DFT results

Ag2PdSc3 in #123 by r²SCAN -> unit-cell edge length a 3.365 Å, c lattice constant 10.18 Å, density 6.586 g/cm3, mean nearest-neighbor separation 2.909 Å
PbSi2Ge3 in #156 by PET-OMAD-S (machine-learned potential) -> incompressibility 59 GPa
Ir3Cu in #65, +1.2% uniaxial strain along [100] by TASK -> near-Fermi-level density of states (DOS, window half-width ≈ 0.2 eV) 1.376 states/eV per atom, average vF 3.509 10⁵ m/s
SnPtGe in F-43m by r²SCAN -> near-Fermi-level density of states (DOS, window half-width ≈ 0.2 eV) 0.342 states/eV per atom, average vF 8.812 10⁵ m/s, polarization-averaged intraband plasma energy 5.899 eV, mean ρ0 × λ over crystal directions 13.42 10⁻¹⁶ Ω m²
PbTiO3 in P21/m by r²SCAN (remark: doubtful) -> lattice thermal conductivity (κxx + κyy + κzz)/3 at room temperature 2.551 W/(m·K), κl,avg (300 K, no isotope scattering) 2.555 W/(m·K); vs experiment: PbTiO3 (P4mm): thermal conductivity = 2 W/(m K) (single crystal)
Mo2AgLaO8 in #82, +1.5% biaxial strain in the (001) plane by r²SCAN -> lowest q = 0 optical phonon frequency ν_opt (minus sign if imaginary) 70.81 1/cm, mean electronic dielectric constant ε∞ 4.390, n_avg (long-wavelength limit, mean over directions) 2.095, ne − no -0.030
CoPdW in #63 by r²SCAN -> cell volume per atom 13.3 Å3/atom
MoKCs2Br3F3 in #42 by PBEsol (remark: doubtful: two programs disagree under PBEsol) -> highest spin magnetic moment among all atomic sites 1.797 μ_B
AgNi3Co2 in #123, +1.5% biaxial strain in the (001) plane, other dimensions held by rVV10 -> calculated band gap 0.00 eV
SnPbS2 in #166, +1.5% biaxial strain in the (0001) plane, other dimensions held by MS1 -> elastic strain energy 4.098 meV per atom, mean in-plane stress (negative in compression) 1.753 GPa
BiAu2In in #6 by PBEsol -> near-Fermi-level density of states (DOS, window half-width ≈ 0.2 eV) 0.393 states/eV per atom, average vF 9.369 10⁵ m/s
L12 Rh3Ti, -1.5% uniaxial strain along [111] by HSE06 (remark: without LO-TO splitting) -> highest Γ-point phonon frequency 246 1/cm
PbSr6O8 in #225 by r²SCAN -> lowest q = 0 optical phonon frequency ν_opt (minus sign if imaginary) 73.80 1/cm, mean electronic dielectric constant ε∞ 3.555, n_avg (long-wavelength limit, mean over directions) 1.885, ne − no 0.000
SnIn2ZnN4 in #82 by MACE-MPA-0 (machine-learned potential) -> lowest q = 0 optical phonon frequency ν_opt (minus sign if imaginary) 118.4 1/cm
Ta2N in #162 by r²SCAN -> calculated band gap 0.00 eV; vs experiment: Ta2N (phase not stated): band gap = 0 eV (metallic, no gap)
RhSrKH6 in #216, +3% biaxial strain in the (110) plane by r2SCAN+D3(BJ)-ATM -> elastic strain energy 4.957 meV per atom, mean in-plane stress (negative in compression) 2.025 GPa